First-principles data

According to r2SCAN meta-GGA, AuSe6Br2 (#2) has a vF (rms) of 2.41 10⁵ m/s and a plasma energy ratio ħω_p(highest)/ħω_p(middle) from the r2SCAN meta-GGA of 2.1.
According to r2SCAN meta-GGA, Pb2Ag5O6 (#162) has a vF (rms) of 6.02 10⁵ m/s.